Cu3Au3Ta2Se8 [R3m], element: Cu by the filling of voids (r²SCAN) => copper uptake in atoms per formula unit 3